Computed values

compound & case & theory & remark & result \\
\hline
pristine W(110) & reaction [C2H3O2]* + WF6 → F* + [C2H3O2]WF5* at a full inhibitor layer of acetic acid (bound by AcOH → C2H3O2* + ½ H2; 7.4 per nm²), less one molecule per cell,, A = 1.48 nm², P = 10 Pa & transition-state theory on r²SCAN+rVV10 & not checked against measurements; a higher saddle may lie on the way; an unconfirmed saddle; with estimated vibrations & log10(k_rev/s⁻¹) at 400 °C -0.6 \\
pristine Mo(110) & reaction C2F3O* + H2 → C2HF3O + H* at a full inhibitor layer of CF3COOH (bound by CF3COOH → C2OF3* + O* + ½ H2; 3.9 per nm²), A = 1.54 nm², P = 10 Pa & transition-state theory on rev-vdW-DF2//r²SCAN+rVV10 & r2SCAN+rVV10 missed its lab check on layers' densities and losses; a lower path may exist & log10(k_rev/s⁻¹) at 250 °C 7.0; base-10 logarithm of the reactive sticking coefficient, 250 °C -8.9 \\
pristine Cu(111) & reaction C2H2N3* + H2 → triazole + H* at a full inhibitor layer of 1,2,4-triazole (bound by triazole → C2H2N3* + ½ H2; 5.4 per nm²), A = 1.48 nm², P = 10 Pa & transition-state theory on optB88-vdW//r²SCAN+rVV10 & r2SCAN+rVV10 missed its lab check on layers' densities and losses; a higher saddle may lie on the way; a lower path may exist; an unconfirmed saddle; with estimated vibrations & log10(k_rev/s⁻¹) at 250 °C 4.8; base-10 logarithm of the reactive sticking coefficient, 250 °C -11.9 \\
amorphous Si3N4 with 4.3 NH2 and 4.3 NH per nm², carrying the product of N-H* + CoCp2 → N-Co(C5H5)* + CpH & reaction Co(C5H5)* + H2 → CoH(C5H5)* + H* (with that H on an atom that held the fragment), A = 1.16 nm², P = 10 Pa & transition-state theory on ωB97M-V//r²SCAN+rVV10 & not checked against measurements; its edge-sharing tetrahedra may be unusually reactive; one patch of a glass that a learned potential made; the precursor's own reaction is doubtful; the reference surface relaxed to a lower form; the slab has a lower form & log10(k_rev/s⁻¹) at 250 °C 2.9 \\
clean TiN(100) surface & reaction Ru(tmm)(CO)3 → Ru(tmm)(CO)2* + CO* (Ru(tmm)(CO)3 = tricarbonyl(trimethylenemethane)ruthenium) at a full inhibitor layer of 1-octanethiol (bound by OctSH → C8H17S* + ½ H2; 5.6 per nm²), less one molecule per cell,, A = 1.78 nm², P = 10 Pa & transition-state theory on optB88-vdW//r²SCAN+rVV10 & not checked against measurements; a higher saddle may lie on the way; from a constrained structure, not a true saddle; the reference layer relaxed to a lower form; with estimated vibrations & log10(k_rev/s⁻¹) at 250 °C 5.1 \\
pristine Pt(111) & reaction MoCl5 → MoCl4* + Cl* at a full inhibitor layer of pyridine (bound by pyridine → C5H4N* + ½ H2; 4.2 per nm²), less one molecule per cell,, A = 1.67 nm², P = 10 Pa & transition-state theory on optB88-vdW//r²SCAN+rVV10 & not checked against measurements; an unconfirmed saddle; its electronic state is in doubt; the inhibitors move aside, over an unknown barrier; with estimated vibrations & log10(k_rev/s⁻¹) at 400 °C 11.6 \\
pristine Ru(0001) & reaction RuO4 → RuO3* + O* at a full inhibitor layer of butanoic acid (bound by nPrCOOH → C4H7O2* + ½ H2; 6.3 per nm²), less one molecule per cell,, A = 1.57 nm², P = 10 Pa & transition-state theory on r²SCAN+rVV10 & not checked against measurements; from a constrained structure, not a true saddle; the inhibitors move aside, over an unknown barrier; the rate leaves out the wait in a deeper state, so may be far too fast; the top may be a constrained point on the way into the layer; with estimated vibrations & log10(k_rev/s⁻¹) at 250 °C -33.7; base-10 logarithm of the reactive sticking coefficient, 250 °C -0.5 \\
amorphous Al2O3 with 7.2 OH per nm² & reaction WF6 → WF5* + F* at a full inhibitor layer of bis(dimethylamino)dimethylsilane (bound by SiMe2(NMe2)2 + H* → SiC4H12N* + C2H7N; 1.8 per nm²), 1.11 nm² cell, gas at 10 Pa & transition-state theory on HSE06-D3(BJ)//r²SCAN+rVV10 & not checked against measurements; a product has no bond to the surface, and might desorb; a surface atom is drawn up, over an unknown barrier; from a constrained structure, not a true saddle; one patch of a glass that a learned potential made; other bonds change too; the slab has a lower form; the top may be a constrained point on the way into the layer; with estimated vibrations & log10(k_rev/s⁻¹) at 400 °C -3.8 \\
hydroxylated wurtzite ZnO(0001), with 5.6 bridging OH per nm² & reaction O-H* + MoF6 → O-MoF5* + HF (with that O pulled off the surface in the product's settled form), 1.08 nm² cell, gas at 10 Pa & transition-state theory on HSE06-D3(BJ)//r²SCAN+rVV10 & r2SCAN+rVV10 missed its lab check on sticking probabilities; the polar slab has an unscreened field; the saddle may be that of another motion & log10(k_rev/s⁻¹) at 250 °C 9.8; base-10 logarithm of the reactive sticking coefficient, 250 °C 0.0 \\
Si(100)-(2×1), with one H on each dimer atom, carrying the product of MoOCl4 → MoOCl3* + Cl* (opening one of the surface's Si-Si bonds) & reaction MoCl3(μ-O)* + H2 → MoHCl2(μ-O)* + HCl, 1.18 nm² cell, gas at 10 Pa & transition-state theory on rev-vdW-DF2//r²SCAN+rVV10 & not checked against measurements; a lower path may exist; other bonds change too; the precursor's own reaction is doubtful & log10(k_rev/s⁻¹) at 250 °C 9.1 \\
amorphous HfO2 surface bearing 6.7 OH groups per nm² & reaction Hf(NMe2)4 → HfC8H24N4(H)* (in which the surface's O-H bond parts, with what it took from the surface in brackets; Hf(NMe2)4 = tetrakis(dimethylamido)hafnium) at a full inhibitor layer of p-toluidine (bound by toluidine + OH* → C7H8N* + H2O; 4.2 per nm²), A = 1.19 nm², P = 10 Pa & transition-state theory on HSE06-D3(BJ)//r²SCAN+rVV10 & not checked against measurements; a higher saddle may lie on the way; a product has no bond to the surface, and might desorb; one patch of a glass that a learned potential made; other bonds change too; with estimated vibrations & log10(k_rev/s⁻¹) at 250 °C -2.0 \\
native oxide of Co metal (wurtzite CoO(0001) model, 5.7 bridging OH groups per nm²) & reaction O-H* + Hf(NMe2)4 → O-Hf(NMe2)3* + HNMe2 (Hf(NMe2)4 = tetrakis(dimethylamido)hafnium) at a full inhibitor layer of butylphosphonic acid (bound by BuPO3H2 → PC4H10O3* + H*; 2.8 per nm²), less one molecule per cell,, A = 1.40 nm², P = 10 Pa & transition-state theory on HSE06-D3(BJ)//r²SCAN+rVV10 & not checked against measurements; a product has no bond to the surface, and might desorb; from a constrained structure, not a true saddle; the true top may be higher; with estimated vibrations & log10(k_rev/s⁻¹) at 250 °C 4.1 \\
hydroxylated hexagonal La2O3(0001) (10.0 OH/nm²) & reaction [C6H6N]* + HfCl4 → Cl* + [C6H6N]HfCl3 at a full inhibitor layer of aniline (bound by aniline + OH* → C6H6N* + H2O; 3.3 per nm²), A = 1.20 nm², P = 10 Pa & transition-state theory on ωB97M-V//r²SCAN+rVV10 & not checked against measurements; from a constrained structure, not a true saddle; in the adsorbed product the ligand only bridges to the surface; other bonds change too; the constraint may raise the top; the products lie above the transition state; the slab has a lower form; the surface has many forms, and lower ones may exist; with estimated vibrations & log10(k_rev/s⁻¹) at 250 °C 6.7 \\
bare cubic TaN(100), distorted & reaction MoCl5 → MoCl4* + Cl* at a full inhibitor layer of pyridine (bound by pyridine → C5H4N* + ½ H2; 5.2 per nm²), less one molecule per cell,, A = 1.54 nm², P = 10 Pa & transition-state theory on r²SCAN+rVV10 & not checked against measurements; each molecule is taken to wait as the bound ion; from a constrained structure, not a true saddle; the ideal slab's distortion is peculiar to this cell; the top may be a constrained point on the way into the layer; with estimated vibrations & log10(k_rev/s⁻¹) at 400 °C 8.9 \\
(2×1)-reconstructed Si0.5Ge0.5(100) with each dimer atom capped by one H & reaction MoOCl4 → MoCl4* + O*, A = 1.22 nm², P = 10 Pa & transition-state theory on HSE06-D3(BJ)//r²SCAN+rVV10 & r2SCAN+rVV10 missed its lab check on sticking probabilities; a higher saddle may lie on the way; one random arrangement of the alloy; other bonds change too; with estimated vibrations & log10(k_rev/s⁻¹) at 250 °C -5.8 \\
hydroxylated rutile-type SnO2(110) with 4.7 μ1-OH and 4.7 μ2-OH per nm² & reaction O-H* + Ru(EtCp)2 → O-Ru(EtCp)* + EtCpH (Ru(EtCp)2 = bis(ethylcyclopentadienyl)ruthenium) at a full inhibitor layer of (dimethylamino)trimethylsilane (bound by SiMe3(NMe2) + H* → SiC3H9* + C2H7N; 2.3 per nm²), less one molecule per cell,, A = 1.29 nm², P = 10 Pa & transition-state theory on rev-vdW-DF2//r²SCAN+rVV10 & not checked against measurements; from a constrained structure, not a true saddle; sensitive to the slab's thickness; with estimated vibrations & log10(k_rev/s⁻¹) at 250 °C 3.5; log10 of the forward rate per site in s⁻¹ at 250 °C, ignoring the reverse reaction -13.9 \\